Formula	Space group	Functional	Result
Sr2BiFeO6	I4/m	r2SCAN+U	quadrupole coupling size (Bi) 26.8 MHz; highest NQR line (Bi) 4.47 MHz; field gradient Vzz (Fe) 1.25 ×10²¹ V/m²; field gradient's asymmetry (Fe) 0.00
Ba2InNpS6	#14	r2SCAN+rVV10	quadrupole coupling size (In) 35.8 MHz; highest NQR line (In) 5.91 MHz
Ti2Pd9Cu	#123	r2SCAN	quadrupole coupling size (Cu) 4.49 MHz; highest NQR line (Cu) 2.25 MHz
Bi2AsSe	#166	r2SCAN+rVV10	quadrupole coupling size (As) 30.7 MHz; highest NQR line (As) 15.4 MHz; field gradient Vzz (Se) 8.87 ×10²¹ V/m²; field gradient's asymmetry (Se) 0.00
BaNi2Ge	#166	r2SCAN	quadrupole coupling size (Ni) 15.3 MHz; highest NQR line (Ni) 7.64 MHz; field gradient Vzz (Ge) 11.5 ×10²¹ V/m²; field gradient's asymmetry (Ge) 0.00; quadrupole coupling size (Ge) 54.6 MHz; highest NQR line (Ge) 9.10 MHz
C18H12MnNO7	#2	r2SCAN+rVV10	quadrupole coupling size (Mn) 44.0 MHz; highest NQR line (Mn) 11.6 MHz
V2NiPd9	P4/mmm	r2SCAN	quadrupole coupling size (Ni) 15.7 MHz; highest NQR line (Ni) 7.84 MHz
MgMnP	P4/nmm	r2SCAN	quadrupole coupling size (Mn) 20.5 MHz; highest NQR line (Mn) 6.06 MHz; field gradient Vzz (P) 1.73 ×10²¹ V/m²; field gradient's asymmetry (P) 0.58
TiMn2Al5	#139	r2SCAN	quadrupole coupling size (Mn) 30.2 MHz; highest NQR line (Mn) 9.06 MHz
SrNi9Zn4	#140	r2SCAN	quadrupole coupling size (Zn) 11.0 MHz; highest NQR line (Zn) 3.25 MHz
Cs2TiCu2Po4	#21	r2SCAN+rVV10	quadrupole coupling size (Ti) 0.305 MHz; highest NQR line (Ti) 0.059 MHz; field gradient Vzz (Po) 27.5 ×10²¹ V/m²; field gradient's asymmetry (Po) 0.74
BaGa2Cl8	P2/c	r2SCAN+rVV10	quadrupole coupling size (Ga) 5.59 MHz; highest NQR line (Ga) 3.22 MHz
C12H21ClN2O	P-1	r2SCAN+rVV10	quadrupole coupling size (Cl) 7.00 MHz; highest NQR line (Cl) 3.85 MHz
C7H10CuF6NS2	#15	r2SCAN+rVV10	quadrupole coupling size (Cu) 7.35 MHz; highest NQR line (Cu) 3.69 MHz; field gradient Vzz (S) 16.2 ×10²¹ V/m²; field gradient's asymmetry (S) 0.83; quadrupole coupling size (S) 27.2 MHz; highest NQR line (S) 15.1 MHz
C20H17GeN	#2	r2SCAN+rVV10	quadrupole coupling size (Ge) 37.5 MHz; highest NQR line (Ge) 6.25 MHz
TlCdAsBr6	P312	r2SCAN+rVV10	quadrupole coupling size (As) 1.46 MHz; highest NQR line (As) 0.728 MHz; field gradient Vzz (Br) -24.8 ×10²¹ V/m²; field gradient's asymmetry (Br) 1; quadrupole coupling size (Br) 185 MHz; highest NQR line (Br) 107 MHz